Simulation summary

Task: estimate the r²SCAN result for tetragonal Pd12CuAg3 (P4/mmm).
Answer: unscreened plasma frequency 5.68 eV, root mean square (RMS) electron velocity on the Fermi surface 4.38 ×10⁵ m/s, ρλ 8.55 ×10⁻¹⁶ Ω m², minimum plasma energy ħω_p 5.46 eV, plasma frequency along the direction where it is highest 5.79 eV and product of bulk resistivity and mean free path (ρ0λ) along the optimal axis 8.24 ×10⁻¹⁶ Ω m²

Q: What does r²SCAN give for orthorhombic Y4Ni3Au (Pmm2)?
A: The unscreened plasma frequency is 4.00 eV, the root mean square (RMS) electron velocity on the Fermi surface is 4.41 ×10⁵ m/s, the ρλ is 14.4 ×10⁻¹⁶ Ω m², the minimum plasma energy ħω_p is 2.47 eV, the plasma frequency along the direction where it is highest is 4.84 eV and the product of bulk resistivity and mean free path (ρ0λ) along the optimal axis is 10.1 ×10⁻¹⁶ Ω m².

Q: What does r²SCAN give for Ca3AgAl3Sn2 (P-62m)?
A: The unscreened plasma frequency is 2.92 eV, the root mean square (RMS) electron velocity on the Fermi surface is 5.86 ×10⁵ m/s, the ρλ is 35.9 ×10⁻¹⁶ Ω m², the minimum plasma energy ħω_p is 2.87 eV, the plasma frequency along the direction where it is highest is 2.95 eV and the product of bulk resistivity and mean free path (ρ0λ) along the optimal axis is 33.6 ×10⁻¹⁶ Ω m².

Q: What does r²SCAN give for Fe2Co5SiB2 (P4/mbm)?
A: The unscreened plasma frequency is 2.87 eV, the root mean square (RMS) electron velocity on the Fermi surface is 3.39 ×10⁵ m/s, the ρλ is 24.5 ×10⁻¹⁶ Ω m², the minimum plasma energy ħω_p is 2.33 eV, the plasma frequency along the direction where it is highest is 3.72 eV and the product of bulk resistivity and mean free path (ρ0λ) along the optimal axis is 14.8 ×10⁻¹⁶ Ω m².

Q: What does r²SCAN give for cubic NiRuGa2 (Fm-3m)?
A: The unscreened plasma frequency is 5.15 eV, the root mean square (RMS) electron velocity on the Fermi surface is 5.42 ×10⁵ m/s and the ρλ is 12.2 ×10⁻¹⁶ Ω m².

Task: estimate the r²SCAN result for rhombohedral CaAu4Ga2Sn (R-3m).
Answer: unscreened plasma frequency 5.70 eV, root mean square (RMS) electron velocity on the Fermi surface 9.71 ×10⁵ m/s, ρλ 15.4 ×10⁻¹⁶ Ω m², minimum plasma energy ħω_p 2.61 eV, plasma frequency along the direction where it is highest 6.73 eV and product of bulk resistivity and mean free path (ρ0λ) along the optimal axis 11.3 ×10⁻¹⁶ Ω m²

Task: estimate the r²SCAN result for Ti5Ru4Au (P4/mmm).
Answer: unscreened plasma frequency 3.66 eV, root mean square (RMS) electron velocity on the Fermi surface 4.08 ×10⁵ m/s, ρλ 16.4 ×10⁻¹⁶ Ω m², minimum plasma energy ħω_p 2.57 eV, plasma frequency along the direction where it is highest 4.10 eV and product of bulk resistivity and mean free path (ρ0λ) along the optimal axis 13.3 ×10⁻¹⁶ Ω m²

Q: What does r²SCAN give for monoclinic Ba4PdIn (P2_1/m)?
A: The unscreened plasma frequency is 1.87 eV, the root mean square (RMS) electron velocity on the Fermi surface is 2.43 ×10⁵ m/s, the ρλ is 36.8 ×10⁻¹⁶ Ω m², the minimum plasma energy ħω_p is 1.67 eV, the plasma frequency along the direction where it is highest is 2.07 eV and the product of bulk resistivity and mean free path (ρ0λ) along the optimal axis is 29.7 ×10⁻¹⁶ Ω m².

Q: What does r²SCAN give for cubic Fe3PtN (Pm-3m)?
A: The unscreened plasma frequency is 4.00 eV, the root mean square (RMS) electron velocity on the Fermi surface is 3.25 ×10⁵ m/s, the ρλ is 11.0 ×10⁻¹⁶ Ω m² and the transport spin polarization Pt is -27 %.

Q: What does r²SCAN give for tetragonal Cu2AgAu3 (P4/mmm)?
A: The unscreened plasma frequency is 8.36 eV, the root mean square (RMS) electron velocity on the Fermi surface is 12.3 ×10⁵ m/s, the ρλ is 8.80 ×10⁻¹⁶ Ω m², the minimum plasma energy ħω_p is 7.87 eV, the plasma frequency along the direction where it is highest is 8.59 eV and the product of bulk resistivity and mean free path (ρ0λ) along the optimal axis is 8.11 ×10⁻¹⁶ Ω m².

Q: What does r²SCAN give for monoclinic Pd7Al3 (C2/m)?
A: The unscreened plasma frequency is 4.22 eV, the root mean square (RMS) electron velocity on the Fermi surface is 5.77 ×10⁵ m/s, the ρλ is 17.1 ×10⁻¹⁶ Ω m², the minimum plasma energy ħω_p is 3.45 eV, the plasma frequency along the direction where it is highest is 4.80 eV and the product of bulk resistivity and mean free path (ρ0λ) along the optimal axis is 14.2 ×10⁻¹⁶ Ω m².

Task: estimate the r²SCAN result for tetragonal MgHfRh2 (P4/mmm).
Answer: unscreened plasma frequency 2.76 eV, root mean square (RMS) electron velocity on the Fermi surface 4.18 ×10⁵ m/s, ρλ 31.5 ×10⁻¹⁶ Ω m², minimum plasma energy ħω_p 2.62 eV, plasma frequency along the direction where it is highest 2.83 eV and product of bulk resistivity and mean free path (ρ0λ) along the optimal axis 28.3 ×10⁻¹⁶ Ω m²

Task: estimate the r²SCAN result for BaRh2In2 (C2/m).
Answer: unscreened plasma frequency 2.73 eV, root mean square (RMS) electron velocity on the Fermi surface 4.62 ×10⁵ m/s, ρλ 33.1 ×10⁻¹⁶ Ω m², minimum plasma energy ħω_p 2.34 eV, plasma frequency along the direction where it is highest 3.13 eV and product of bulk resistivity and mean free path (ρ0λ) along the optimal axis 26.8 ×10⁻¹⁶ Ω m²

Q: What does r²SCAN give for orthorhombic Mg3Ag4Al4 (Immm)?
A: The unscreened plasma frequency is 5.68 eV, the root mean square (RMS) electron velocity on the Fermi surface is 9.64 ×10⁵ m/s, the ρλ is 15.4 ×10⁻¹⁶ Ω m², the minimum plasma energy ħω_p is 5.23 eV, the plasma frequency along the direction where it is highest is 6.31 eV and the product of bulk resistivity and mean free path (ρ0λ) along the optimal axis is 13.6 ×10⁻¹⁶ Ω m².

Q: What does r²SCAN give for tetragonal FeNiAs (P4/nmm)?
A: The unscreened plasma frequency is 5.61 eV, the root mean square (RMS) electron velocity on the Fermi surface is 4.78 ×10⁵ m/s, the ρλ is 8.31 ×10⁻¹⁶ Ω m², the minimum plasma energy ħω_p is 4.46 eV, the plasma frequency along the direction where it is highest is 6.10 eV and the product of bulk resistivity and mean free path (ρ0λ) along the optimal axis is 7.20 ×10⁻¹⁶ Ω m².

Q: What does r²SCAN give for Ti6PdBi2 (P-62m)?
A: The unscreened plasma frequency is 1.62 eV, the root mean square (RMS) electron velocity on the Fermi surface is 1.72 ×10⁵ m/s, the ρλ is 36.1 ×10⁻¹⁶ Ω m², the minimum plasma energy ħω_p is 0.96 eV, the plasma frequency along the direction where it is highest is 2.45 eV and the product of bulk resistivity and mean free path (ρ0λ) along the optimal axis is 16.2 ×10⁻¹⁶ Ω m².

Task: estimate the r²SCAN result for orthorhombic Sc6Si5 (Ibam).
Answer: unscreened plasma frequency 1.54 eV, root mean square (RMS) electron velocity on the Fermi surface 1.91 ×10⁵ m/s, ρλ 45.2 ×10⁻¹⁶ Ω m², minimum plasma energy ħω_p 1.18 eV, plasma frequency along the direction where it is highest 1.88 eV and product of bulk resistivity and mean free path (ρ0λ) along the optimal axis 37.5 ×10⁻¹⁶ Ω m²

Q: What does r²SCAN give for rhombohedral IrPt3Sb8 (R-3)?
A: The unscreened plasma frequency is 3.17 eV, the root mean square (RMS) electron velocity on the Fermi surface is 5.68 ×10⁵ m/s, the ρλ is 29.8 ×10⁻¹⁶ Ω m², the minimum plasma energy ħω_p is 3.16 eV, the plasma frequency along the direction where it is highest is 3.17 eV and the product of bulk resistivity and mean free path (ρ0λ) along the optimal axis is 29.6 ×10⁻¹⁶ Ω m².

Task: estimate the r²SCAN result for Fe2Co3Ga (P-3m1).
Answer: unscreened plasma frequency 5.38 eV, root mean square (RMS) electron velocity on the Fermi surface 8.06 ×10⁵ m/s, ρλ 15.0 ×10⁻¹⁶ Ω m², minimum plasma energy ħω_p 4.85 eV, plasma frequency along the direction where it is highest 5.62 eV and product of bulk resistivity and mean free path (ρ0λ) along the optimal axis 13.8 ×10⁻¹⁶ Ω m²

Q: What does r²SCAN give for rhombohedral Zr3Co8Ni (R3m)?
A: The unscreened plasma frequency is 2.21 eV, the root mean square (RMS) electron velocity on the Fermi surface is 1.71 ×10⁵ m/s, the ρλ is 22.4 ×10⁻¹⁶ Ω m², the minimum plasma energy ħω_p is 1.72 eV, the plasma frequency along the direction where it is highest is 2.42 eV and the product of bulk resistivity and mean free path (ρ0λ) along the optimal axis is 20.6 ×10⁻¹⁶ Ω m².

Task: estimate the r²SCAN result for monoclinic CoNiIr (C2/m).
Answer: unscreened plasma frequency 5.38 eV, root mean square (RMS) electron velocity on the Fermi surface 3.74 ×10⁵ m/s, ρλ 7.78 ×10⁻¹⁶ Ω m², minimum plasma energy ħω_p 4.57 eV, plasma frequency along the direction where it is highest 6.55 eV and product of bulk resistivity and mean free path (ρ0λ) along the optimal axis 5.24 ×10⁻¹⁶ Ω m²

Task: estimate the r²SCAN result for monoclinic AgZn8Ga2 (C2/m).
Answer: unscreened plasma frequency 7.62 eV, root mean square (RMS) electron velocity on the Fermi surface 11.6 ×10⁵ m/s, ρλ 10.7 ×10⁻¹⁶ Ω m², minimum plasma energy ħω_p 5.65 eV, plasma frequency along the direction where it is highest 8.72 eV and product of bulk resistivity and mean free path (ρ0λ) along the optimal axis 8.50 ×10⁻¹⁶ Ω m²

Q: What does r²SCAN give for Ti3RhZn2 (P4mm)?
A: The unscreened plasma frequency is 2.67 eV, the root mean square (RMS) electron velocity on the Fermi surface is 2.65 ×10⁵ m/s, the ρλ is 18.9 ×10⁻¹⁶ Ω m², the minimum plasma energy ħω_p is 0.94 eV, the plasma frequency along the direction where it is highest is 3.21 eV and the product of bulk resistivity and mean free path (ρ0λ) along the optimal axis is 13.2 ×10⁻¹⁶ Ω m².

Q: What does r²SCAN give for tetragonal Sr2NiCu3Sb4 (P-4m2)?
A: The unscreened plasma frequency is 4.32 eV, the root mean square (RMS) electron velocity on the Fermi surface is 6.00 ×10⁵ m/s, the ρλ is 17.6 ×10⁻¹⁶ Ω m², the minimum plasma energy ħω_p is 2.82 eV, the plasma frequency along the direction where it is highest is 4.90 eV and the product of bulk resistivity and mean free path (ρ0λ) along the optimal axis is 14.1 ×10⁻¹⁶ Ω m².